Simulation summary

gas-phase reaction IrF → Ir + F
functional: PBE0-D3(BJ)
remark: spin-orbit coupling is treated only roughly
initial-state Ir-F bond length for the ligand that is lost: 1.833 Å
cumulative Wiberg-Mayer bond order of the leaving ligand to the remaining fragment: 0.90
relaxed force constant of the dissociating bond: 409 N/m
net Bader charge on the leaving group in the reactant: -0.55 e
electronic dissociation energy to unrelaxed fragments: 369 kJ/mol